AgZr₂S₃Cl₃ [P31m] | HSE06 hybrid DFT | calculated bandgap energy 3.0 eV